DFT results

r²SCAN predicts that L12 TiPt3 (Pm-3m) (+2% uniaxial strain along [111]) has a calculated band-gap energy of 0.00 eV.
HSE predicts that Ba2TiPdO6 (#225) (at the lattice parameters of Ba2ZrPdO6) has a calculated band-gap energy of 1.81 eV.
HSE gives HfTiIr2Ag2Ga2 (#115) a calculated band-gap energy of 0.00 eV.
DD-PBE0 predicts that BaHOBr (#186) has a calculated band-gap energy of 7.34 eV.
GGA-PBEsol predicts that ordered Ta0.5Nb1.5Sn (#38) has a calculated band-gap energy of 0.00 eV.
HSE predicts that pyrochlore Lu2V2O7 (under an applied pressure of 6 GPa) (remark: doubtful) has a calculated band-gap energy of 2.05 eV.
HSE predicts that Mg3Cd3S4Te2 (P3m1) has a calculated band-gap energy of 1.36 eV.
SOGGA gives Zr2TiAu (#123) (at the lattice parameters of Zr2TiCu) a calculated band-gap energy of 0.00 eV.
DFT-LDA gives Hg3SeTe2 (Imm2) (on the lattice of Cd3SeTe2) a calculated band-gap energy of 0.00 eV.
WC predicts that PtB2O4 (#15) has a calculated band-gap energy of 0.00 eV.
PBEsol+DMFT predicts that Ni2SnO4 (#227) (at the lattice parameters of Ni2GeO4) has a calculated band-gap energy of 2.40 eV.
HSE gives Hf2TiGeC4 (#156) (at the lattice parameters of Hf2TiSiC4) a calculated band-gap energy of 1.62 eV.
LC-ωPBE predicts that Cu2CaSiSe4 (#121) (remark: doubtful: the k-points may have missed a band edge, or a crossing of bands) has a calculated band-gap energy of 7.28 eV.
DFT-LDA predicts that Zn5S2Se2Te (R3m) has a calculated band-gap energy of 0.25 eV.
HSE predicts that VPdGa2 (#123) (at the lattice parameters of VNiGa2) has a calculated band-gap energy of 0.00 eV.
r2SCAN0 predicts that BeCd3ZnTe5 (#160) has a calculated band-gap energy of 2.75 eV.